Simulation summary

* ordered Li2NiGe0.25Si0.75 [P-43m]: a learned potential, on a structure that the potential relaxed and DFT didn't MLIP-relaxed volume (no DFT relaxation) 11.62 A^3/atom, formation energy from a machine-learning potential on its own relaxed structure without DFT relaxation -0.344 eV atom⁻¹, ML-potential decomposition energy (negative if stable, structure relaxed by the potential and not by DFT) 65 meV atom⁻¹
* Mg3O2 [P-3m1]: a learned potential, on a structure that the potential relaxed and DFT didn't MLIP-relaxed volume (no DFT relaxation) 11.48 A^3/atom, formation energy from a machine-learning potential on its own relaxed structure without DFT relaxation -2.312 eV atom⁻¹, ML-potential decomposition energy (negative if stable, structure relaxed by the potential and not by DFT) 187 meV atom⁻¹
* Y3Te2I [P-3m1]: a learned potential, on a structure that the potential relaxed and DFT didn't MLIP-relaxed volume (no DFT relaxation) 28.31 A^3/atom, formation energy from a machine-learning potential on its own relaxed structure without DFT relaxation -1.209 eV atom⁻¹, ML-potential decomposition energy (negative if stable, structure relaxed by the potential and not by DFT) 203 meV atom⁻¹
* Pd3TeO6 [R-3m]: a learned potential, on a structure that the potential relaxed and DFT didn't MLIP-relaxed volume (no DFT relaxation) 13.53 A^3/atom, formation energy from a machine-learning potential on its own relaxed structure without DFT relaxation -0.674 eV atom⁻¹, ML-potential decomposition energy (negative if stable, structure relaxed by the potential and not by DFT) 78 meV atom⁻¹